Computed values

Formula  Symmetry  System  Method  Formation energy of a neutral Fe vacancy including the random phase approximation correction [eV]
Fe3Al2Si3  P-1  neutral Fe vacancy  r2SCAN with the RPA's correction  1.85
cubic Fe2VSi  Fm-3m  neutral iron vacancy (Vac_Fe)  r2SCAN with the RPA's correction  0.67